Rh on Hf's site in monoclinic HfO2 (space group P21/c) (charge 0, spin 1/2, about C1 symmetry) was studied in PBEsol on HSE06 geometries, where its integrated spin density summed over all Hf sites equals 0.02 electrons, its integrated spin density summed over all O sites equals 0.35 electrons and its integrated spin density summed over all Rh sites equals 0.63 electrons.
Within transition-state theory on RPBE//r2SCAN+rVV10, the etch step (*O)2SiF2 + HCl(g) + H2O(g) → (*O)SiClF2 + *OH + H2O(g) (HCl breaking the Si-O back bond, with H2O as the proton's relay) on SiO<sub>2</sub>(0001) (α-quartz, 9.7 geminal SiOH/nm²) (supercell cross-section 1.44 nm²) (remark: r2SCAN+rVV10 missed its lab check on barriers; a higher saddle may lie on the way; a proton is already shared or passed in the adsorbed state; the saddle covers only a later part of the step) is found to have a log10 of the rate constant in s⁻¹ for reaction from the adsorbed state at 25 °C of -25.0 and a log10 of the rate constant in s⁻¹ for reaction from the adsorbed state at 250 °C of -9.1.